Simulation summary

HSE06 run on gallium monoarsenide (GaAs), sulfur–vacancy defect pair (S(As)–V(Ga)), charge 0, spin 1, about Cs symmetry, nucleus: As with 3 Ga at 2.44 to 2.46 Å, with the most spin, mean of 2 alike (remark: the ground state is unsure; the isotropic part lacks core polarization; in a test radical the isotropic part was over 25% off the all-electron value) finished: ⁷⁵As isotropic hfcc = 199 MHz, b(⁷⁵As) (anisotropic hf term, A∥ = a + 2b) = 72.8 MHz